Computed values

Task: estimate the BEEF-vdW result for orthorhombic ordered GaP₀.₅As₀.₅ (No. 26).
Answer: formation energy from the elements -0.37 eV per atom

Q: What does BEEF-vdW give for the point defect Ru(P)⁰ in trigonal P₂RuSc₆ (No. 157) (27-atom cell)?
A: The average DOS within approximately ±0.4 eV of the Fermi level is 1.012 states/eV per atom.